Calculated properties

Task: estimate the r2SCAN+SOC result for Ti5Ru3(110) in P4/mmm (8.6 Å film).
Answer: calculated band gap 0.00 eV

Task: estimate the DFT (LDA) result for Ca6SnSiO2 in Fm-3m.
Answer: calculated band gap 0.00 eV

Q: What does DFT-HSE06 give for V5Al3(100) in I-4m2 (7.4 Å film)?
A: The calculated band gap is 0.00 eV.

Task: estimate the TM result for Ca4Mg(110) in I4/m (6.8 Å film).
Answer: calculated band gap 0.00 eV

Task: estimate the DFT-PBEsol result for RbSrCl3 in P4/mbm.
Answer: calculated band gap 4.89 eV

Task: estimate the HSE06+D3(BJ) result for NbSn2Se5S in Cm.
Answer: calculated band gap 0.00 eV

Task: estimate the DFT-HSE06 result for CaMg4Ag2(001) in P4_2/mnm (9.1 Å film).
Answer: calculated band gap 0.00 eV

Task: estimate the DFT (LDA) result for manganese diboride (MnB2) in C2/m.
Answer: calculated band gap 0.00 eV
Experiment gives MnB2 (P6/mmm) a band gap of 0 eV (a metal, no gap).